{"formula": "MgO", "sg": "Fm-3m", "case": "B on Mg's site next to N on O's site, charge +1, spin 1/2, about Cs symmetry, nucleus: Mg with 5 O at 1.99 to 2.18 Å, 1 N at 2.23 Å and 1 B at 2.46 Å, 2.23 Å from the atom with the most spin, mean of 2 alike", "xc": "DD-PBE0 on HSE06 geometries", "remark": "this charge is never the stable one; the isotropic part lacks core polarization", "²⁵Mg Fermi contact term a_iso [MHz]": 0.75, "²⁵Mg axial hyperfine parameter b (A∥ = a + 2b) [MHz]": -0.82}